[PBEsol] In2ZrF6 in C2/m, (010) surface, 7.7 Å film: surface energy per unit area = 0.11 J m⁻²
[r²SCAN] Rh2Ga2Ge in P-3m1, (10-10) surface, 7.2 Å film: surface energy per unit area = 1.47 J m⁻²
[r²SCAN] tetragonal Sc4PdIn3 in No. 123, (110) surface, d_slab = 9.3 Å: surface energy per unit area = 1.10 J m⁻²
[r2SCAN+rVV10] monoclinic Y5CS5 in No. 12, (100) surface, d_slab = 17.2 Å (remark: doubtful: it includes the strain energy of another functional's geometry): surface energy per unit area = 1.54 J m⁻²
[rigid-ion Morse (force field)] tetragonal LiAlO2 (lithium aluminium oxide) in No. 141, (110) surface, d_slab = 5.5 Å: surface energy per unit area = 2.39 J m⁻²
[PET-OMat-S (machine-learned potential)] trigonal InMnVF6 in No. 149, (11-20) surface, d_slab = 8.2 Å: surface energy per unit area = 0.43 J m⁻²
[PBEsol] HfPdAgAl in F-43m, (110) surface, 6.8 Å film: surface energy per unit area = 1.61 J m⁻²
[PBEsol] rhombohedral Ag4Sn2Se5 in No. 166, (10-11) surface, d_slab = 7.2 Å: surface energy per unit area = 0.18 J m⁻²
[r²SCAN] TaAsTe in Immm, (001) surface, 12.9 Å film: surface energy per unit area = 1.16 J m⁻²
[PET-OMat-S (machine-learned potential)] Ta2W3 in R-3m, (0001) surface, 13.9 Å film: surface energy per unit area = 3.67 J m⁻²
[r²SCAN] rhombohedral Co3Cu2 in No. 166, (10-11) surface, d_slab = 8.5 Å: surface energy per unit area = 2.28 J m⁻²
[HSEsol] cubic Cs2CeI6 in No. 225, (111) surface, d_slab = 6.8 Å (remark: doubtful: it includes the strain energy of another functional's geometry): surface energy per unit area = 0.05 J m⁻²
[r²SCAN] orthorhombic CdZn2S3 in No. 44, (100) surface, d_slab = 9.7 Å: surface energy per unit area = 0.50 J m⁻²
[rMS-RPBEl] Ba6PtAs2 in C2/m, (010) surface, 4.6 Å film (remark: doubtful: it includes the strain energy of another functional's geometry): surface energy per unit area = 0.37 J m⁻²
[PBEsol] tetragonal Rh2CoSn in No. 139, (100) surface, d_slab = 8.0 Å: surface energy per unit area = 2.06 J m⁻²
[MS0] cubic TiVMoPt in No. 216, (110) surface, d_slab = 8.7 Å (remark: doubtful: it includes the strain energy of another functional's geometry): surface energy per unit area = 2.53 J m⁻²
[LDA] monoclinic ordered In0.8Al0.2N in No. 8, (010) surface, d_slab = 6.9 Å (remark: doubtful: it includes the strain energy of another functional's geometry): surface energy per unit area = 1.68 J m⁻²
[PBEsol] zirconium sulfocarbide MAX phase, (11-20) surface, d_slab = 5.1 Å: surface energy per unit area = 2.43 J m⁻²
[PBEsol] tetragonal Ta2NbGa2 in No. 127, (100) surface, d_slab = 13.7 Å: surface energy per unit area = 2.89 J m⁻²
[HISS] trigonal CdZn2S2Te in No. 156, (11-20) surface, d_slab = 4.1 Å (remark: doubtful: it includes the strain energy of another functional's geometry): surface energy per unit area = 0.26 J m⁻²
[r2SCAN+D3(BJ)-ATM] trigonal In2AlN3 in No. 164, (11-20) surface, d_slab = 9.4 Å: surface energy per unit area = 2.00 J m⁻²
[LDA] orthorhombic HfCoGe in No. 62, (001) surface, d_slab = 14.2 Å (remark: doubtful: it includes the strain energy of another functional's geometry): surface energy per unit area = 2.81 J m⁻²
[PBEsol] rhombohedral ordered In0.2Ga0.8P in No. 160, (11-20) surface, d_slab = 7.8 Å: surface energy per unit area = 0.78 J m⁻²
[PBEsol] orthorhombic LaNiSnSi in No. 63, (001) surface, d_slab = 4.3 Å: surface energy per unit area = 1.29 J m⁻²